DFT results

- amorphous indium gallium zinc oxide with an atomic ratio of In:Ga:Zn = 2:3:1, O vacancy (charge +1; the missing O was bonded to 1 In and 2 Ga; nearest metals In at 1.4 Å, Ga at 2.0 Å, Ga at 2.4 Å, In at 3.3 Å and Zn at 3.5 Å): HSE06 on r2SCAN geometries (remark: not checked against measurements; a learned potential made the glass; this form is never the stable one in HSE06) standard deviation of the full EPR spectrum due to In, Ga and H hyperfine splittings 147.3 mT, residual In, Ga and H hyperfine-induced ESR width without the dominant nucleus (SD of the full spectrum about its centre) 54.3 mT, participation ratio P of the spin distribution (~170-atom cell, whole cell = 1) 0.042
- amorphous indium gallium zinc oxide with an atomic ratio of In:Ga:Zn = 1:3:6, O vacancy holding one H (charge 0; as H on metal; the missing O was bonded to 2 Ga and 1 Zn; nearest metals Ga at 1.7 Å, Zn at 2.0 Å, Ga at 2.3 Å, Zn at 3.2 Å and Ga at 3.3 Å): HSE06 on r2SCAN geometries (remark: not checked against measurements; a learned potential made the glass; this form is never the stable one in HSE06) standard deviation of the full EPR spectrum due to In, Ga and H hyperfine splittings 29.1 mT, residual In, Ga and H hyperfine-induced ESR width without the dominant nucleus (SD of the full spectrum about its centre) 8.7 mT, participation ratio P of the spin distribution (~150-atom cell, whole cell = 1) 0.046
- InGaZnO₄ (amorphous, low density, 5.53 g/cm³), O vacancy holding one H (charge 0; as H on metal; the missing O was bonded to 2 In, 1 Ga and 1 Zn; nearest metals Ga at 1.8 Å, In at 2.0 Å, In at 2.5 Å, Zn at 2.6 Å and In at 3.2 Å): LAK on r2SCAN geometries (remark: not checked against measurements; a learned potential made the glass; this form is never the stable one in HSE06) standard deviation of the full EPR spectrum due to In, Ga and H hyperfine splittings 450.9 mT, residual In, Ga and H hyperfine-induced ESR width without the dominant nucleus (SD of the full spectrum about its centre) 11.2 mT, participation ratio P of the spin distribution (~170-atom cell, whole cell = 1) 0.039
- amorphous oxide of Ga and Zn in the atomic ratio 2:1, O vacancy (charge +1; the missing O was bonded to 2 Ga and 1 Zn; nearest metals Ga at 1.7 Å, Ga at 1.7 Å, Zn at 2.1 Å, Zn at 3.6 Å and Zn at 3.8 Å): DFT (r2SCAN) (remark: not checked against measurements; a learned potential made the glass; this form is never the stable one in HSE06) standard deviation of the full EPR spectrum due to In, Ga and H hyperfine splittings 49.8 mT, residual In, Ga and H hyperfine-induced ESR width without the dominant nucleus (SD of the full spectrum about its centre) 14.0 mT, participation ratio P of the spin distribution (~170-atom cell, whole cell = 1) 0.053